Computed values

LAK on r²SCAN geometries predicts that an In atom (bonded to 4 O; to 5 O without the defect; 3.44 Å from the defect) at interstitial H (charge -1; as a hydroxyl; nearest metals Zn at 2.7 Å, In at 2.7 Å, Ga at 3.0 Å, Ga at 3.1 Å and In at 3.2 Å) in underdense amorphous InGaZnO4 of density 5.24 g/cm³ (remark: such values missed their lab check, which had only other elements; a learned potential made the glass; metals trap two of the electrons, and in HSE06 such forms are almost never as stable as charge +1; includes a lasting rearrangement of the glass) has a quadrupole coupling constant C_Q of ¹¹⁵In of 264 MHz.

DFT-r2SCAN predicts that an In atom (bonded to 4 O; 3.67 Å from the defect) at an O vacancy (charge 0; the missing O was bonded to 1 In, 1 Ga and 2 Zn; nearest metals In at 1.4 Å, Zn at 1.8 Å, Zn at 2.6 Å, Ga at 3.0 Å and Ga at 3.6 Å) in amorphous multicomponent oxide with In, Ga and Zn cations in a mole ratio of 3:1:2 (remark: such values missed their lab check, which had only other elements; a learned potential made the glass) has a quadrupole coupling constant C_Q of ¹¹⁵In of 265 MHz and a quadrupole asymmetry parameter η of 0.33.

HSE06 on r²SCAN geometries gives an In atom (bonded to 4 O at 2.05 to 2.12 Å) in amorphous multicomponent oxide with In, Ga and Zn cations in a mole ratio of 5:1:6 (non-defective cell, melt-quench realization 4) (remark: such values missed their lab check, which had only other elements; a learned potential made the glass) a quadrupole coupling constant C_Q of ¹¹⁵In of 184 MHz.

HSE06 on r²SCAN geometries predicts that an In atom (bonded to 6 O at 2.09 to 2.48 Å) in amorphous ternary oxide containing indium and gallium in a mole ratio of 3 to 1 (non-defective cell, melt-quench realization 4) (remark: such values missed their lab check, which had only other elements; a learned potential made the glass; the sign means little, as η is near 1) has a quadrupole coupling constant C_Q of ¹¹⁵In of 294 MHz.

HSE06 on r²SCAN geometries predicts that an In atom (bonded to 6 O; 3.79 Å from the defect) at an O vacancy holding two H (charge 0; as two H on metals; the missing O was bonded to 4 In; nearest metals In at 2.0 Å, In at 2.2 Å, In at 2.3 Å, In at 2.6 Å and In at 3.7 Å) in a-In2O3 (remark: such values missed their lab check, which had only other elements; a learned potential made the glass) has a quadrupole coupling constant C_Q of ¹¹⁵In of 192 MHz.

LAK on r²SCAN geometries gives an In atom (bonded to 6 O; 2.89 Å from the defect) at interstitial H (charge -1; as H on metal; nearest metals In at 1.8 Å, In at 2.0 Å, In at 2.9 Å, In at 3.0 Å and Ga at 3.0 Å) in amorphous multicomponent oxide with In, Ga and Zn cations in a mole ratio of 4:1:1 (remark: such values missed their lab check, which had only other elements; a learned potential made the glass; usually not the lowest form at this charge) a quadrupole coupling constant C_Q of ¹¹⁵In of -173 MHz.

HSE06 on r²SCAN geometries predicts that an In atom (neighbours O at 2.15, 2.18, 2.18, 2.18, 2.27 and 2.42 Å; nearest metal Zn at 3.14 Å; 2.69 Å from the defect) at interstitial H (charge +1; as a hydroxyl; nearest metals Zn at 2.5 Å, Zn at 2.7 Å, In at 2.7 Å, Zn at 2.7 Å and Ga at 2.8 Å) in amorphous multicomponent oxide with In, Ga and Zn cations in a mole ratio of 1:3:6 (remark: such values missed their lab check, which had only other elements; a learned potential made the glass; includes a lasting rearrangement of the glass) has a quadrupole coupling constant C_Q of ¹¹⁵In of 223 MHz and a quadrupole asymmetry parameter η of 0.67.

LAK on r²SCAN geometries gives an In atom (bonded to 5 O at 2.13 to 2.22 Å) in amorphous In-Ga-Zn oxide (In:Ga:Zn = 2:1:1) (defect-free, quenched sample 7) (remark: such values missed their lab check, which had only other elements; a learned potential made the glass) a quadrupole coupling constant C_Q of ¹¹⁵In of 267 MHz.

HSE06 on r²SCAN geometries predicts that an In atom (bonded to 6 O; 2.64 Å from the defect) at an O vacancy (charge 0; the missing O was bonded to 4 In; nearest metals In at 1.7 Å, In at 2.2 Å, In at 2.3 Å, In at 2.6 Å and Zn at 3.1 Å) in amorphous In-Zn oxide (In:Zn = 1:1) (remark: such values missed their lab check, which had only other elements; a learned potential made the glass; includes a lasting rearrangement of the glass) has a quadrupole coupling constant C_Q of ¹¹⁵In of -267 MHz.

DFT-r2SCAN predicts that an In atom (with a share of the trapped electrons; neighbours O at 2.13, 2.23, 2.26, 2.26 and 2.31 Å; nearest metal In at 2.75 Å; 2.09 Å from the defect) at an O vacancy holding one H (charge -1; as H on metal; the missing O was bonded to 3 In; nearest metals In at 1.4 Å, In at 2.1 Å, In at 2.3 Å, Zn at 2.9 Å and Zn at 3.3 Å) in amorphous multicomponent oxide with In, Ga and Zn cations in a mole ratio of 4:2:3 (remark: such values missed their lab check, which had only other elements; a learned potential made the glass; it may ionize in a larger cell; metals trap two of the electrons, and in HSE06 such forms are almost never as stable as charge +1) has a quadrupole coupling constant C_Q of ¹¹⁵In of 179 MHz and a quadrupole asymmetry parameter η of 0.28.

DFT-r2SCAN gives an In atom (bonded to 5 O; 2.59 Å from the defect) at interstitial H (charge +1; as a hydroxyl; nearest metals In at 2.6 Å, In at 2.6 Å, In at 2.8 Å, In at 2.9 Å and In at 3.1 Å) in amorphous multicomponent oxide with In, Ga and Zn cations in a mole ratio of 3:1:1 (remark: such values missed their lab check, which had only other elements; a learned potential made the glass) a quadrupole coupling constant C_Q of ¹¹⁵In of -181 MHz and a quadrupole asymmetry parameter η of 0.54.

LAK on r²SCAN geometries predicts that an In atom (bonded to 6 O; 3.15 Å from the defect) at an O vacancy holding one H (charge -1; as H on metal; the missing O was bonded to 1 In, 1 Ga and 2 Zn; nearest metals In at 1.7 Å, In at 2.1 Å, Zn at 2.2 Å, Ga at 2.7 Å and Zn at 3.2 Å) in amorphous multicomponent oxide with In, Ga and Zn cations in a mole ratio of 1:1:2 (remark: such values missed their lab check, which had only other elements; a learned potential made the glass; metals trap two of the electrons, and in HSE06 such forms are almost never as stable as charge +1; includes a lasting rearrangement of the glass) has a quadrupole coupling constant C_Q of ¹¹⁵In of -267 MHz.

LAK on r²SCAN geometries predicts that an In atom (bonded to 5 O at 1.98 to 2.29 Å) in amorphous In-Ga-Zn oxide (In:Ga:Zn = 2:2:1) (defect-free, quenched sample 7) (remark: such values missed their lab check, which had only other elements; a learned potential made the glass) has a quadrupole coupling constant C_Q of ¹¹⁵In of -228 MHz.

LAK on r²SCAN geometries predicts that an In atom (bonded to 4 O at 2.02 to 2.18 Å) in amorphous multicomponent oxide with In, Ga and Zn cations in a mole ratio of 5:1:3 (non-defective cell, melt-quench realization 3) (remark: such values missed their lab check, which had only other elements; a learned potential made the glass) has a quadrupole coupling constant C_Q of ¹¹⁵In of -283 MHz.

LAK on r²SCAN geometries gives an In atom (bonded to 5 O; 2.97 Å from the defect) at an O vacancy (charge +2; the missing O was bonded to 2 In and 1 Ga; nearest metals Ga at 2.0 Å, Ga at 2.4 Å, In at 2.4 Å, In at 3.0 Å and Ga at 3.0 Å) in amorphous In-Ga-Zn oxide (In:Ga:Zn = 1:3:2) (remark: such values missed their lab check, which had only other elements; a learned potential made the glass; includes a lasting rearrangement of the glass) a quadrupole coupling constant C_Q of ¹¹⁵In of -186 MHz.

HSE06 on r²SCAN geometries predicts that an In atom (bonded to 5 O and 1 H; to 5 O without the defect; 2.08 Å from the defect) at an O vacancy holding one H (charge +1; as H on metal; the missing O was bonded to 3 In and 1 Zn; nearest metals Zn at 1.8 Å, In at 2.1 Å, In at 2.3 Å, In at 2.6 Å and In at 3.4 Å) in amorphous ternary oxide containing indium and zinc in a mole ratio of 2 to 1 (remark: such values missed their lab check, which had only other elements; a learned potential made the glass) has a quadrupole coupling constant C_Q of ¹¹⁵In of 207 MHz.

HSE06 on r²SCAN geometries gives an In atom (bonded to 6 O at 2.11 to 2.27 Å) in amorphous multicomponent oxide with In, Ga and Zn cations in a mole ratio of 1:1:4 (non-defective cell, melt-quench realization 4) (remark: such values missed their lab check, which had only other elements; a learned potential made the glass) a quadrupole coupling constant C_Q of ¹¹⁵In of 118 MHz.

LAK on r²SCAN geometries predicts that an In atom (bonded to 5 O; 2.54 Å from the defect) at an O vacancy holding two H (charge +2; as one H on metal and a hydroxyl; the missing O was bonded to 2 In and 2 Zn; nearest metals Zn at 1.9 Å, In at 2.0 Å, In at 2.3 Å, Zn at 3.0 Å and Zn at 3.5 Å) in amorphous ternary oxide containing indium and zinc in a mole ratio of 1 to 2 (remark: such values missed their lab check, which had only other elements; a learned potential made the glass) has a quadrupole coupling constant C_Q of ¹¹⁵In of 102 MHz.

HSE06 on r²SCAN geometries predicts that an In atom (bonded to 5 O; to 4 O without the defect; 2.43 Å from the defect) at interstitial H (charge -1; as a hydroxyl; nearest metals In at 2.4 Å, In at 2.6 Å, In at 2.6 Å, In at 2.9 Å and In at 3.0 Å) in amorphous ternary oxide containing indium and zinc in a mole ratio of 5 to 1 (remark: such values missed their lab check, which had only other elements; a learned potential made the glass; it may ionize in a larger cell; metals trap two of the electrons, and in HSE06 such forms are almost never as stable as charge +1; includes a lasting rearrangement of the glass) has a quadrupole coupling constant C_Q of ¹¹⁵In of -258 MHz.

DFT-r2SCAN gives an In atom (bonded to 6 O; 3.43 Å from the defect) at interstitial H (charge -1; as H on metal; nearest metals Ga at 1.7 Å, In at 2.0 Å, Ga at 3.3 Å, In at 3.3 Å and In at 3.4 Å) in amorphous In-Ga oxide (In:Ga = 1:1) (remark: such values missed their lab check, which had only other elements; a learned potential made the glass; usually not the lowest form at this charge) a quadrupole coupling constant C_Q of ¹¹⁵In of -312 MHz and a quadrupole asymmetry parameter η of 0.75.

HSE06 on r²SCAN geometries predicts that an In atom (with a share of the trapped electrons; neighbours O at 2.11, 2.11, 2.14 and 2.33 Å; nearest metal In at 3.01 Å; 2.08 Å from the defect) at an O vacancy (charge 0; the missing O was bonded to 4 In; nearest metals In at 1.9 Å, In at 2.1 Å, In at 2.3 Å, In at 2.3 Å and In at 3.4 Å) in amorphous In-Ga-Zn oxide (In:Ga:Zn = 10:1:1) (remark: such values missed their lab check, which had only other elements; a learned potential made the glass) has a quadrupole coupling constant C_Q of ¹¹⁵In of 209 MHz and a quadrupole asymmetry parameter η of 0.34.

HSE06 on r²SCAN geometries gives an In atom (neighbours O at 2.08, 2.16, 2.21, 2.21, 2.22 and 2.22 Å; nearest metal In at 3.28 Å; 2.65 Å from the defect) at interstitial H (charge +1; as a hydroxyl; nearest metals Ga at 2.4 Å, In at 2.6 Å, In at 2.9 Å, Zn at 3.0 Å and Ga at 3.1 Å) in amorphous multicomponent oxide with In, Ga and Zn cations in a mole ratio of 2:3:1 (remark: such values missed their lab check, which had only other elements; a learned potential made the glass; includes a lasting rearrangement of the glass) a quadrupole coupling constant C_Q of ¹¹⁵In of -114 MHz and a quadrupole asymmetry parameter η of 0.57.

DFT-r2SCAN gives an In atom (bonded to 6 O; 3.74 Å from the defect) at an O vacancy (charge +2; the missing O was bonded to 3 In and 1 Zn; nearest metals In at 2.1 Å, Zn at 2.1 Å, In at 2.3 Å, In at 2.7 Å and In at 3.3 Å) in amorphous multicomponent oxide with In, Ga and Zn cations in a mole ratio of 2:1:2 (remark: such values missed their lab check, which had only other elements; a learned potential made the glass) a quadrupole coupling constant C_Q of ¹¹⁵In of 178 MHz and a quadrupole asymmetry parameter η of 0.80.